Calculated properties

r²SCAN predicts that Ge segregated on the Si site at the C49-TiSi₂(021)/Si(110) contact interface (1.19·10¹⁴ at./cm²) (remark: the contact is strongly strained; an idealized interface; this method failed its lab check) has a segregation energy (from the interior of Si) of -0.15 eV, a segregation energy (from the interior of C49-TiSi2) of -0.38 eV and a partition energy (inside C49-TiSi2 less inside Si) of 0.23 eV. r²SCAN+rVV10 gives PtGe₂(010) (Pnnm) grown on Ba₃P₄(010) (Fdd2) (remark: this method failed a lab check: work of separation) a work of separation of 1.07 J/m². Experimentally, the interface of ZnTe with CdSe has a conduction band offset of 1.35 eV (ZnTe's edge is the higher, film) and a valence band offset of 0.7 eV (ZnTe's edge is the higher, derived from conduction offset and gaps). HSE06 with spin–orbit coupling predicts that the CdSe/ZnTe interface, (001) orientation, at the in-plane lattice constant of GaSb has an electron barrier from the first layer into the second of 1.350 eV, a hole barrier from the first layer into the second of -0.780 eV, a calculated first layer's gap of 1.388 eV and a calculated second layer's gap of 1.959 eV. r²SCAN+rVV10 with HSE06 band edges gives RbDyO₂(10-14) (R-3m) with an Ag₃AsSe₃(11-20) (R3c) overlayer (remark: 4f levels left out) a valence offset (film less substrate) of 1.28 eV and a conduction offset (film less substrate) of -2.41 eV. r²SCAN+rVV10 gives Ir₂P(100) (Fm-3m) grown on BaSrTi₂O₆(110) (I4mm) [perovskite (100)] a shortest distance across of 2.10 Å and an interface dipole of 0.19 eV. r²SCAN+rVV10 gives WSi2N4 on In2Se3-oct a binding energy of 16.77 meV/Å², a spacing of 3.414 Å and an interface dipole of -0.536 eV. r²SCAN with HSE06 band edges gives crystalline OsPt on an a-ZrO₂ substrate, with 7 O/nm² at the interface (remark: a learned potential made the glass; doubtful) a hole barrier of 1.906 eV. r²SCAN with hybrid band edges gives a-B₀.₉Ti₀.₁O₁.₅₅ on top of InGaAs₂ (remark: a learned potential made the glass; this method failed its lab check) an electron barrier of 3.968 eV and a hole barrier of 4.183 eV. r²SCAN gives Fe₃Ta on an a-ZrO₂ substrate (remark: a learned potential made the glass; this method failed a lab check: effective work function on HfO₂) an effective work function of 4.018 eV. In the lab, SnO2 (P42/mnm) shows an electronic permittivity of 3.92 (rutile, low temperature). r²SCAN predicts that tin dioxide [P4₂/mnm, no. 136] (remark: a coarse k-mesh leaves it low) has an electronic permittivity of 4.1. HSE06 with spin–orbit coupling gives the AlAs₀.₁₈₇₅P₀.₅Sb₀.₃₁₂₅/GaAs interface, (001) orientation, at the in-plane lattice constant of GaAs an electron barrier from the first layer into the second of 0.089 eV, a hole barrier from the first layer into the second of -0.258 eV, a calculated first layer's gap of 1.473 eV and a calculated second layer's gap of 1.304 eV. r²SCAN predicts that a-Y₀.₇Si₀.₃O₁.₆₅ on top of Ga₂AsSb (remark: a learned potential made the glass; this method failed its lab check) has an insulator density of 4.330 g/cm³ and an insulator's optical permittivity of 3.310. r²SCAN+rVV10 predicts that RbSmSe₂(10-14) (R-3m) grown on Ba₅Sb₄(001) (Cmce) has a work of separation of 0.46 J/m², a shortest distance across of 3.19 Å and an interface dipole of 0.54 eV. r²SCAN with HSE06 band edges gives crystalline HfNbN₂ on an a-Al₂O₃ substrate, with 4.5 O/nm² at the interface (remark: a learned potential made the glass; doubtful) a hole barrier of 3.526 eV. r²SCAN+rVV10 predicts that Pbam Ru5Si3(110) on Cmm2 V2MoO8(010) has a shortest distance across of 1.71 Å and an interface dipole of -1.27 eV. r²SCAN+rVV10 gives VIr₃(110) (Pm-3m) grown on SrCN₂(01-12) (R-3m) a shortest distance across of 2.02 Å and an interface dipole of 2.05 eV. r²SCAN+rVV10 predicts that ScNi₂(111) (Fd-3m) grown on Sr₃P₂O₈(0001) (R-3m) has a shortest distance across of 2.19 Å and an interface dipole of 2.96 eV. r²SCAN+rVV10 with HSE06 band edges predicts that a WSi₂(110) (I4/mmm)/MgSiAs₂(100) (I-42d) Schottky contact (remark: this method failed a lab check: a barrier's change between two metals on one substrate) has an electron barrier of 0.94 eV and a hole barrier of 0.81 eV. r²SCAN+rVV10 gives a bilayer with MoSe₂ on top of GeSe a binding energy of 20.25 meV/Å², a spacing of 3.341 Å and an interface dipole of 0.018 eV. r²SCAN+rVV10 with HSE06 band edges predicts that P-1 Te3SeO8(001) on Pmn21 Cu2CdSiS4(010) has a valence offset (film less substrate) of -1.68 eV and a conduction offset (film less substrate) of -0.12 eV. r²SCAN+rVV10 gives BeO(11-20) (P6₃mc) grown on Mo(100) (Im-3m) (remark: this method missed its lab check) a static permittivity of the film along the normal of 6.70. r²SCAN predicts that a Gd₃Si₅ contact to Si(100), with Ga segregated at the interface has an interface energy of 1.04 J/m². a dielectric-dependent hybrid with spin–orbit coupling predicts that the PbGeO₃/CaTiO₃ interface, (001) orientation, at the in-plane lattice constant of CaTiO₃ (remark: this method failed a lab check: barrier for electrons) has an electron barrier from the first layer into the second of 2.226 eV. r²SCAN+rVV10 with HSE06 band edges predicts that a bilayer with ZrSe₂ on top of PtSTe (remark: unreliable, as it has next to no gap; this method failed a lab check: barrier for holes) has a hole barrier from the lower sheet into the upper of 0.801 eV.